Within rVV10, C10H8FNO2S in P-1 (remark: doubtful) is found to have an electron effective mass of 4.08 m_e. Mg<sub>2</sub>P<sub>2</sub>O<sub>7</sub> in P2<sub>1</sub>/c, no. 14 (on the lattice of Fe2P2O7) was studied in MS1, where its electron effective mass equals 0.46 m_e. C26H8Br2F14N2O4 in P-1 (at 1 GPa) was studied in DFT-LDA, where its electron effective mass equals 2.25 m_e. Within r²SCAN, K<sub>2</sub>O<sub>8</sub>IBr in I-4m2, no. 119 is found to have an electron effective mass of 0.74 m_e. Hf3ZrO8 in I-42m (-1% biaxial strain in the (001) plane) was studied in DFT-LDA, where its electron effective mass equals 0.83 m_e. Within mTASK, orthorhombic-II HfO<sub>2</sub> (+3% biaxial strain in the (001) plane) is found to have an electron effective mass of 0.95 m_e. Within GGA-PBEsol, SrTa<sub>2</sub>O<sub>6</sub> in P-31m, no. 162 (+1.2% biaxial strain in the (10-10) plane) (remark: doubtful) is found to have an electron effective mass of 1.41 m_e. Within GGA-PBEsol, BaCaHf<sub>2</sub>O<sub>6</sub> in P4/mmm, no. 123 is found to have an electron effective mass of 0.47 m_e. BaAgNaSe2 in Cmme (on the lattice of BaAgCuSe2) was studied in r2SCAN+D3(BJ), where its electron effective mass equals 0.20 m_e. Within HSE06+D3, GeBr<sub>4</sub> in C2/c, no. 15 is found to have an electron effective mass of 0.97 m_e. ZrPt<sub>2</sub>Se<sub>6</sub> in C2/m, no. 12 was studied in r2SCAN+D3(BJ), where its electron effective mass equals 0.62 m_e. S in P-1, no. 2 (at 1 GPa) was studied in r2SCAN+D3(BJ) (remark: doubtful), where its electron effective mass equals 1.02 m_e. Within GLLB-SC, PbBeZnSe<sub>3</sub> in P3m1, no. 156 is found to have an electron effective mass of 0.62 m_e. Rb<sub>2</sub>PbSb<sub>2</sub> in Ibam, no. 72 was studied in BEEF-vdW (remark: doubtful: the gap is so narrow that the bands may be inverted), where its electron effective mass equals 1.21 m_e. Ca<sub>2</sub>ScAgS<sub>4</sub> in P2/m, no. 10 (+1.2% uniaxial strain along [100]) was studied in GLLB-SC (remark: doubtful), where its electron effective mass equals 0.64 m_e. Within rVV10, C<sub>5</sub>H<sub>8</sub>Te<sub>3</sub> in C2/c, no. 15 is found to have an electron effective mass of 0.77 m_e. 2H-barium nickel trioxide (-2% biaxial strain in the (11-20) plane) was studied in GGA-PBEsol (remark: doubtful: the result may have an error that comes from the set-up or the analysis), where its electron effective mass equals 1.22 m_e. Within SCAN+rVV10, C<sub>20</sub>H<sub>8</sub>S<sub>2</sub> in P2<sub>1</sub>/c, no. 14 (at 3 GPa) is found to have an electron effective mass of 3.14 m_e. PbMg2SeTe2 in Cm was studied in OFR2, where its electron effective mass equals 0.64 m_e. Ba<sub>2</sub>CrNbO<sub>6</sub> in Fm-3m, no. 225 was studied in GGA-PBEsol (remark: not the ground state), where its electron effective mass equals 0.56 m_e. CH<sub>3</sub>Cl<sub>3</sub>Sn in Pnma, no. 62 (+2.4% shear strain between [001] and [010]) was studied in GLLB-SC, where its electron effective mass equals 0.87 m_e. Within optB88-vdW, HfO<sub>3</sub> in Cmcm, no. 63 (-0.5% biaxial strain in the (010) plane) is found to have an electron effective mass of 1.00 m_e. C6H2F4O2 in P21/c (at 0.5 GPa) was studied in r2SCAN+D3(BJ), where its electron effective mass equals 0.61 m_e. Within LMBJ, BaHfAs<sub>2</sub>O<sub>8</sub> in P-3m1, no. 164 is found to have an electron effective mass of 0.63 m_e.